Computed values

The etch reaction HfF4(s) + HBr(g) → HfF3Br(g) + HF(g) of bulk HfF4 (C2/c) was studied in r2SCAN+rVV10, where its overall reaction energy per atom removed equals 2.90 eV. Within r2SCAN+rVV10, an antiparallel bilayer of SnS2 midway between AbC AcB and AbC BaC stacking (at -4% biaxial strain, sites lettered from the bottom, anions in capitals) (remark: not checked against measurements) is found to have an energy relative to AbC AcB stacking of 12.84 meV per unit cell and an interlayer spacing between the facing atomic planes of 3.240 Å. Within ωB97M-V//ωB97X-D3(BJ), gaseous GeCl3 (name: trichlorogermyl radical) is found to have a change in the cation's energy on relaxing from the neutral's geometry of -1.17 eV and a change in the anion's energy on relaxing from the neutral's geometry of -0.95 eV. a near-interface O vacancy with incorporated NH in model 2 of the a-SiO2/a-InGaZnO4 stack (2.3 Å into the amorphous InGaZnO4 from interface 1) was studied in HSE06 (remark: one site in one model; the passivant doesn't stay bonded at the defect), where its net spin moment (charge state +3) equals 1 μB and its largest Hirshfeld spin of one atom, on N (charge state +3) equals 0.44 μB. Within DD-RSH-CAM, the point defect S_Sb in zinc-blende aluminium antimonide (remark: spin-orbit coupling matters here, and is left out; this method missed its lab check) is found to have a transition level above valence band (+1/0) of 1.47 eV and a transition level below conduction band (+1/0) of 0.32 eV. Measurements on AlSb (zinc-blende, F-43m) find a defect level below the conduction band of 146.5 meV (single crystal, for S, 10 K, donor, substitutional on Sb site; optical transition plus effective-mass 2P± binding energy, infrared absorption). the F_O defect in a-In-Ga-O (In/Ga = 1/2) (at an O site originally bonded to Ga at 1.86 Å, Ga at 1.87 Å, Ga at 2.06 Å) was studied in HSE06 (remark: a learned potential made the glass; not checked against measurements; one site in one model; includes a lasting rearrangement of the glass), where its transition level below conduction band (+1/-1) equals -0.98 eV. Within r2SCAN + SOC, BaSn3 (P63/mmc) (r2SCAN structure) is found to have a mean Fermi velocity of 9.72 ×10⁵ m/s. Within rev-vdW-DF2, CHCCHC* → 2 CHC* on Ru(0001) (remark: not checked against measurements) is found to have a reaction energy (each species adsorbed separately) of -0.01 eV.